Simulation summary

crystal  case  functional  remark  result
α-cristobalite SiO2(101) with 4.9 single silanols per nm²  reaction O-H* + Ti(OtBu)4 → O-Ti(OtBu)3* + tBuOH (first ligand exchange), 1.63 nm² cell  r²SCAN+rVV10  charges from the smooth valence density  Bader charge of the reacting H atom at the transition state 0.66 e; Bader charge of the reacting Ti atom at the transition state 2.26 e
hydroxylated α-Al₂O₃(0001) surface with 15.3 nm⁻² of bridging OH  reaction O-H* + Al2Cl6 → O-Al2Cl5* + HCl (first ligand exchange), simulation box cross-sectional area: 1.37 nm2  r²SCAN+rVV10  charges from the smooth valence density  Bader charge of the reacting H atom at the transition state 0.42 e; Bader charge of the reacting Al atom at the transition state 2.46 e